DFT results

| Compound | Space group | System | Method | Remark | Result |
|---|---|---|---|---|---|
| AlGa2InAs4 | Pm | Si replacing Al, 1 of 4 replaced | r2SCAN | - | calculated largest gap near EF 0.549 eV; calculated E_LUMO − E_HOMO 0.000 eV |
| ZnCuAs | F-43m | (110) surface plane, 4.1 Å thick film | r2SCAN | - | specific surface energy 0.5 J m⁻² |
| W4STe7 | P3m1 | neutral vacancy on the Te sublattice (site 3 of 7), simulation box of 36 atoms | rVV10 | - | total spin magnetic moment of the cell 0.070 μ_B; largest local magnetic moment (spin contribution) 0.016 μ_B |
| Mg2YAu | Cmcm | (110) surface, 12.1 Å film | PBEsol | - | specific surface energy 1.2 J m⁻² |
| RuWTi2 | P4/mmm | - | r2SCAN | - | electronic DOS in a window of about ±0.4 eV centered on the Fermi energy 0.810 states/eV per atom |
| Cd4Mg2S4TeSe | Cm | - | HSE06 | - | effective mass of electrons 0.19 m0 |
| Ru2Rh3Pt4 | C2/m | - | PBEsol | - | electronic DOS in a window of about ±0.2 eV centered on the Fermi energy 1.223 states/eV per atom; modulus of rigidity (Hill average) 150.7 GPa; Hill Young's modulus EH 387.3 GPa; VRH Poisson's ratio 0.285; longitudinal acoustic velocity (polycrystalline average) 5.453 km s⁻¹; transverse sound velocity vt of the polycrystalline aggregate 2.989 km s⁻¹ |
| Zn2CdBeS4 | Cm | - | MACE-MPA-0+D3(BJ) (machine-learned potential) | - | compression modulus 76 GPa |
| Ti4Si5Ge3 | Cm | - | r2SCAN | - | modulus of rigidity (Hill average) 101.7 GPa; Hill Young's modulus EH 241.0 GPa; alloy formation enthalpy from the Cmcm parent compounds TiSi2 and TiGe2 18.20 meV atom⁻¹; VRH Poisson's ratio 0.185; longitudinal acoustic velocity (polycrystalline average) 7.176 km s⁻¹; transverse sound velocity vt of the polycrystalline aggregate 4.460 km s⁻¹ |
| MnTiO4 | P2_1/c | - | r2SCAN+rVV10 | - | largest local magnetic moment (spin contribution) 2.546 μ_B |
| Pt2SnVSe8 | P2/m | Bi replacing Sn, 1 of 4 replaced | r2SCAN+rVV10 | doubtful: the cells may differ in a second way, such as a distortion that only some of them made, so their differences needn't come from the stated change | electronic DOS in a window of about ±0.4 eV centered on the Fermi energy 0.307 states/eV per atom; spin polarisation near the Fermi level 42.73 %; total spin magnetic moment of the cell 4.912 μ_B; largest local magnetic moment (spin contribution) 1.528 μ_B |
| Cr2Mg2O7 | C2/m | - | LDA | - | net magnetization 0.2 Bohr magnetons per atom |
| SrTeO4 | I4_1/a | neutral interstitial H atom, simulation box of 24 atoms | DSH | doubtful | calculated largest gap near EF 2.975 eV |
| AgCd2GaS4 | Pmn21 | Ti substituting for Ga, 1 in 4 | N12 | - | total spin magnetic moment of the cell 0.928 μ_B; largest local magnetic moment (spin contribution) 0.740 μ_B |
| Al2In4P5Sb | P1 | Si replacing P (site 5 of 5), 1 of 10 replaced | MS0 | doubtful: the k-mesh, or the interpolation on it, may be too coarse | total spin magnetic moment of the cell 0.333 μ_B; largest local magnetic moment (spin contribution) 0.051 μ_B |
| MoWNbTa | - | (110) film, approx. thickness 9 Å, Co instead of the outermost Mo | HSE06 | - | calculated VBM–CBM gap 0.0 eV |